{"formula": "Fr2NaRhF6", "sg": "Fm-3m", "xc": "r2SCAN", "average QTAIM atomic volume of Fr [Å^3]": 33.9, "average QTAIM atomic volume of Na [Å^3]": 9.0, "average QTAIM atomic volume of Rh [Å^3]": 11.8, "average QTAIM atomic volume of F [Å^3]": 14.3}
{"formula": "(NH4)2PtCl6", "sg": "Fm-3m", "xc": "r2SCAN+rVV10", "Vzz at the Cl nucleus [×10²¹ V/m²]": 26.9, "Cl-site field-gradient asymmetry parameter": 0.00, "magnitude of e²qQ/h at the Cl site [MHz]": 53.1, "frequency of the uppermost Cl NQR line [MHz]": 26.6}
{"formula": "NbVB4", "sg": "P6/mmm", "xc": "r2SCAN", "Vzz at the Nb nucleus [×10²¹ V/m²]": 5.25, "Nb-site field-gradient asymmetry parameter": 0.00, "magnitude of e²qQ/h at the Nb site [MHz]": 40.6, "frequency of the uppermost Nb NQR line [MHz]": 6.77, "Vzz at the V nucleus [×10²¹ V/m²]": 1.39, "V-site field-gradient asymmetry parameter": 0.00}
{"formula": "AgIrS2", "sg": "P63/mmc", "xc": "r2SCAN", "energy above the convex hull [meV per atom]": 0.0, "crystal binding energy relative to isolated atoms [eV per atom]": 4.37, "calculated density [g/cm3]": 7.71, "DFT+SOC formation energy [eV per atom]": -0.395}